First-principles data

[WC] L12 TiZn3, lattice fixed to that of TiPd3: DOS within ~0.2 eV of EF = 0.785 states/eV per atom, mean Fermi velocity ⟨vF⟩ = 3.553 10⁵ m/s
[r2SCAN meta-GGA] VN (space group #216): DOS within ~0.2 eV of EF = 0.999 states/eV per atom, mean Fermi velocity ⟨vF⟩ = 2.548 10⁵ m/s
[GGA-PBE] HfTa3Si4 (space group #25): DOS within ~0.2 eV of EF = 0.445 states/eV per atom
[GGA-PBEsol] 1T-RhTe2: DOS within ~0.2 eV of EF = 0.538 states/eV per atom
[GGA-PBE] Ru2IrNi2Al5 (space group P4mm), +1.5% biaxial strain in the (001) plane: DOS within ~0.2 eV of EF = 0.450 states/eV per atom
[AM05] NbTiCN (space group #160): DOS within ~0.2 eV of EF = 0.338 states/eV per atom, mean Fermi velocity ⟨vF⟩ = 6.335 10⁵ m/s
[rev-vdW-DF2] NbWC (space group #156): DOS within ~0.2 eV of EF = 0.358 states/eV per atom, mean Fermi velocity ⟨vF⟩ = 6.343 10⁵ m/s
[r2SCAN meta-GGA] MgAg4Sn (space group #216) (remark: doubtful): DOS within ~0.2 eV of EF = 0.159 states/eV per atom
[DFT-LDA] GaAlCO (space group P3m1), at 15 GPa (remark: doubtful: the average over energy may be far from the value at the Fermi level itself, and can even change the other way): DOS within ~0.2 eV of EF = 0.110 states/eV per atom
[GGA-PBEsol] Ti3P2S3 (space group P-62m): DOS within ~0.2 eV of EF = 0.321 states/eV per atom
[DFT-LDA] BiRuFe2O6 (space group #146) (remark: doubtful): DOS within ~0.2 eV of EF = 0.640 states/eV per atom, spin polarization P close to the Fermi level = -60.40 %, largest local magnetic moment (spin contribution) = 3.442 μ_B
[GGA-PBEsol] WTiO4 (space group Cmmm), -3% uniaxial strain along [100], other dimensions held: DOS within ~0.2 eV of EF = 0.580 states/eV per atom
[GGA-PBEsol] Bi2RuFeO6 (space group #12): DOS within ~0.2 eV of EF = 0.582 states/eV per atom, spin polarization P close to the Fermi level = -37.68 %, largest local magnetic moment (spin contribution) = 3.134 μ_B
[r2SCAN meta-GGA] Nb3Mo3AgAl (space group #25), under uniaxial strain of +2.4% in the [010] direction: DOS within ~0.2 eV of EF = 1.013 states/eV per atom, strain energy per atom = 7.586 meV/atom, tension-positive uniaxial stress = 6.285 GPa
[DFT-LDA] LaNiIn2 (space group Cmmm), +1.5% shear strain between [001] and [100]: DOS within ~0.2 eV of EF = 0.706 states/eV per atom
[rSCAN] YHg (space group #221), (001) plane strained biaxially by +2%: DOS within ~0.2 eV of EF = 0.802 states/eV per atom, mean Fermi velocity ⟨vF⟩ = 4.539 10⁵ m/s, strain energy per atom = 5.824 meV/atom, mean in-plane normal stress in the tension-positive convention = 1.816 GPa
[WC] Mn3NiZn4 (space group #65): DOS within ~0.2 eV of EF = 0.701 states/eV per atom, spin polarization P close to the Fermi level = -48.42 %, largest local magnetic moment (spin contribution) = 3.090 μ_B
[WC] NbNiAl2 (space group I-4m2), +2% uniaxial strain along [100]: DOS within ~0.2 eV of EF = 0.863 states/eV per atom, mean Fermi velocity ⟨vF⟩ = 2.871 10⁵ m/s
[r²SCAN+SOC] L12 LaPb3 (space group Pm-3m), -1% biaxial strain in the (001) plane: DOS within ~0.2 eV of EF = 0.665 states/eV per atom, mean in-plane normal stress in the tension-positive convention = -0.576 GPa
[GGA-PBEsol] hcp Pt: DOS within ~0.2 eV of EF = 1.891 states/eV per atom, mean Fermi velocity ⟨vF⟩ = 3.745 10⁵ m/s
[r²SCAN+rVV10] FeVS2Se2 (space group #187): DOS within ~0.2 eV of EF = 0.323 states/eV per atom, spin polarization P close to the Fermi level = -20.05 %, largest local magnetic moment (spin contribution) = 1.945 μ_B
[GGA-PBE] Hg4Sb (space group #166): DOS within ~0.2 eV of EF = 0.397 states/eV per atom
[SCC-DFTB (tight binding)] 2H-Ag, initial structure: hcp: DOS within ~0.2 eV of EF = 0.342 states/eV per atom, mean Fermi velocity ⟨vF⟩ = 11.48 10⁵ m/s, E − E_fcc = 2.10 meV/atom
[r2SCAN meta-GGA] MnSnSe3 (space group #146), under uniaxial strain of +1% in the [0001] direction: DOS within ~0.2 eV of EF = 0.421 states/eV per atom, spin polarization P close to the Fermi level = 38.81 %, largest local magnetic moment (spin contribution) = 4.266 μ_B